First-principles data

crystal  space group  case  method  result
wurtzite GaN  P63mc  boron–manganese complex (BGa–MnGa), charge +1, spin 3/2, about C1 symmetry, nucleus: Ga with 4 N at 1.93 to 2.00 Å, 3.11 Å from the atom with the most spin  HSE06 hybrid DFT  e²qQ/h for ⁶⁹Ga 15.2 MHz; EFG asymmetry (Vxx − Vyy)/Vzz 0.54; N↑ − N↓ in the atom's Voronoi cell 0.008 electrons; local s-channel spin population (PAW-sphere projection) 0.003 electrons; Np↑ − Np↓ in the atom's PAW sphere 0.006 electrons
beta-Ga2O3  C2/m, monoclinic  substitutional Tc impurity at the Ga site, charge +3, spin 1/2, on the Ga site with 4 O at a mean 1.84 Å, about Cs symmetry, nucleus: Ga with 6 O at 1.87 to 2.18 Å, 3.35 Å from the atom with the most spin  DD-PBE0 on HSE06 geometries  e²qQ/h for ⁶⁹Ga 8.59 MHz; N↑ − N↓ in the atom's Voronoi cell 0.002 electrons